Simulation summary

According to r2SCAN+rVV10, a free-standing (111) film of 5 cation layers cut from non-polar orthorhombic (Pbcn) Hf0.5Zr0.5O2 (indexed on a 4.9 × 5.7 × 5.2 Å cell, Hf and Zr in alternate planes, at -1.5% biaxial strain, bare) (remark: not checked against measurements; it may have no barrier to the lower form; only metastable) has an effective coordination number in cation layer 1 (counted from the polarization's positive face) of 5.4, an effective coordination number in cation layer 2 (counted from the polarization's positive face) of 6.3, an effective coordination number in cation layer 3 (counted from the polarization's positive face) of 6.2, an effective coordination number in cation layer 4 (counted from the polarization's positive face) of 5.7 and an effective coordination number in cation layer 5 (counted from the polarization's positive face) of 5.1.

At the r2SCAN+rVV10 level, a free-standing HfO2 slab (parent phase: non-polar orthorhombic Pbcn, orientation: (111), cation layers: 5) (indexed on a 4.9 × 5.7 × 5.2 Å cell, at -3% biaxial strain, bare) (remark: not checked against measurements; it may have no barrier to the lower form; only metastable) shows an effective coordination number in cation layer 1 (counted from the face with the higher vacuum level) of 5.2, an effective coordination number in cation layer 2 (counted from the face with the higher vacuum level) of 5.9, an effective coordination number in cation layer 3 (counted from the face with the higher vacuum level) of 6.2, an effective coordination number in cation layer 4 (counted from the face with the higher vacuum level) of 6.4 and an effective coordination number in cation layer 5 (counted from the face with the higher vacuum level) of 5.4.

At the r2SCAN+rVV10 level, an unsupported (0001) film of hexagonal (P-3m1) La2O3, 4 cation layers thick (indexed on a 3.9 × 3.9 × 6.1 Å cell, 2×2 cell, with 3 HCl taken up on each face per 53 Å² cell) (remark: not checked against measurements; the film left that phase as it relaxed, and what it became depends on the search; the phase may yet survive in DFT; sensitive to the arrangement of H) shows an effective coordination number in cation layer 1 (counted from the face with the higher vacuum level) of 6.8, an effective coordination number in cation layer 2 (counted from the face with the higher vacuum level) of 6.3, an effective coordination number in cation layer 3 (counted from the face with the higher vacuum level) of 6.2 and an effective coordination number in cation layer 4 (counted from the face with the higher vacuum level) of 6.9.